DFT results

crystal & case & functional & remark & result \\
\hline
clean W(110) surface & reaction Ru(EtCp)2 → C14H17Ru* + H* (by C-H scission; Ru(EtCp)2 = bis(ethylcyclopentadienyl)ruthenium) at a full inhibitor layer of trimethoxy(propyl)silane (bound by Si(nPr)(OMe)3 → SiC5H13O2* + CH2O* + ½ H2; 2.0 per nm²), surface cell area 1.48 nm² & r2SCAN+rVV10 & the inhibitors move aside, over an unknown barrier & d(C–H) of the reacting pair at the TS 1.47 Å; d(H–W) of the reacting pair at the TS 1.85 Å; d(C–W) of the reacting pair at the TS 2.46 Å \\
clean Ru(0001) surface & reaction HfCp(NMe2)3 → C11H22HfN3* + H* (by C-H scission; HfCp(NMe2)3 = (cyclopentadienyl)tris(dimethylamido)hafnium) at a full inhibitor layer of 2,2,6,6-tetramethyl-3,5-heptanedione (enol) (bound by Hthd → C11H19O2* + ½ H2; 1.9 per nm²), less one molecule per cell,, surface cell area 1.57 nm² & r2SCAN+rVV10 & the inhibitors move aside, over an unknown barrier & d(C–H) of the reacting pair at the TS 1.50 Å; d(H–Ru) of the reacting pair at the TS 1.67 Å; d(C–Ru) of the reacting pair at the TS 2.06 Å \\